Computed values

At the PBE level, cubic Bi₄Si₃O₁₂ in No. 215 shows a ρ of 3.42 g cm⁻³, a decomposition energy ΔE_d (compound minus competing phases) of 249 meV per atom and a cohesive energy of 4.98 eV per atom. Experimentally, Bi4Si3O12 (eulytite, I-43d) has a density of 6.76 g/cm³ (calculated from X-ray cell). At the r2SCAN+U level, rhombohedral Ba₂Fe₃O₇ (barium iron oxide) in No. 160 shows a ρ of 4.10 g cm⁻³ and a decomposition energy ΔE_d (compound minus competing phases) of 63 meV per atom. At the r2SCAN+U level, Fe4O5 in Cmcm shows a ρ of 5.55 g cm⁻³ and a decomposition energy ΔE_d (compound minus competing phases) of 67 meV per atom. At the PBE level, Rb2Pb2S3 in C2/m shows a ρ of 4.31 g cm⁻³ and a cohesive energy of 3.12 eV per atom.